rev-vdW-DF2 predicts that trigonal Ti3S5Te in P31m has a lowest optical phonon at the zone centre (negative if imaginary) of 103.1 cm⁻¹.

r2SCANh predicts that rhombohedral Cd6S5Te in R3 (+1% uniaxial strain along [1-100]) has a calculated smallest direct gap of 1.911 eV.

PBEsol+D3(BJ) predicts that CdMgSeTe in R3m has a calculated band gap of 1.03 eV.

hybrid DFT (HSE06) predicts that orthorhombic TaInO4 in Cmcm has a bulk modulus of 77 GPa. In the lab, TaInO4 (wolframite, P2/c) shows a bulk modulus of 179 GPa.

DFT (PBEsol) gives orthorhombic Pd2Cu6Ru in Immm (remark: doubtful) a density of states within about 0.2 eV of the Fermi level of 0.560 states/eV per atom.

LDA+U gives La2FeCoO6 in R-3 a net magnetic moment of 0.50 μB per atom.

DFT (PBEsol) gives tetragonal Mg2CdHf in P4/mmm (on the lattice of TiCdMg2) a mean distance to the nearest neighbour of 2.970 Å and a mean distance from the Hf site to its 12 nearest neighbours of 3.007 Å.

hybrid DFT (HSE06) gives U3ReO12 in Im-3m (remark: doubtful) a calculated band gap of 0.00 eV.

DFT (PBEsol) predicts that Zn4O3Se in I-42m has a shear modulus (Hill average) of 34.46 GPa, a Young's modulus (Hill average) of 94.09 GPa, an elastic constant C11 of 150.1 GPa, an elastic constant C12 of 104.5 GPa and an elastic constant C13 of 104.1 GPa.

PBEsol+DMFT predicts that Ca2MnSbO6 in C2/m (+2.4% shear strain between [001] and [010]) (remark: not the ground state) has a largest lasting moment of a d shell in the paramagnet of 3.893 μB and a largest instantaneous moment of a d shell of 3.972 μB.

MACE-MPA-0 (machine-learned potential) predicts that tetragonal Ga2CuPS2 in I-4m2 has a volume of 19.9 Å³ per atom.

r2SCAN+D3(BJ)-ATM predicts that rhombohedral Al2Sc3Y3N8 in R3m has a mean electron effective mass of 0.30 electron masses.

hybrid DFT (HSE06) predicts that orthorhombic Zr2HfN in Cmmm has a calculated band gap of 0.00 eV.

DFT-LDA predicts that Ca2V3O8 in C2/m (+0.75% biaxial strain in the (001) plane) has a net magnetic moment of 0.23 μB per atom.

PET-OMat-S (machine-learned potential) gives Pb5ZnSe5Te in P3 a formation energy of -0.44 eV per atom.

r2SCAN+D3(BJ) gives NbS2 in P63/mmc (-1% uniaxial strain along [11-20]) a density of states within about 0.4 eV of the Fermi level of 0.569 states/eV per atom, an energy relative to the unstrained cell of 0.882 meV/atom and a uniaxial stress, positive in tension of -1.664 GPa.

HSE12 predicts that tetragonal ZnPt5Fe2 in I4/mmm (spins alternating (100) planes) has a calculated band gap of 0.00 eV.

DFT-LDA predicts that monoclinic PbAgKSe2 in P2/c (remark: doubtful: it includes the strain energy of another functional's geometry) has a formation energy of -0.46 eV per atom.

DFT (r2SCAN) predicts that rhombohedral ScSrBaSbO6 in R3 has a volume of 13.6 Å³ per atom.

HISS gives monoclinic Ta3Hf2Cr3C8 in P2/m (+4.5% uniaxial strain along [001], other dimensions held) a net magnetic moment of 0.51 μB per atom.

DFT (PBEsol) predicts that rhombohedral PdPtIr3 in R3m (at 2.5 GPa) has a lattice constant a of 2.723 Å, a lattice constant c of 33.22 Å, a density of 20.50 g/cm³, a mean distance to the nearest neighbour of 2.695 Å and a mean distance from the Pd site to its 12 nearest neighbours of 2.723 Å.

MGGAC predicts that tetragonal CuSrSF in P4/nmm (-3.6% uniaxial strain along [001]) (remark: doubtful) has a hole mass (harmonic mean over directions) of 1.254 m_e.

PET-OMAD-S (machine-learned potential) predicts that monoclinic In2Rh8TiHf5 in P2/m (-2.4% biaxial strain in the (100) plane) has a volume of 16.2 Å³ per atom.

PET-OMat-S (machine-learned potential) predicts that MnFe11Ir4 in Pm-3m (+0.8% biaxial strain in the (001) plane) has a volume of 12.8 Å³ per atom.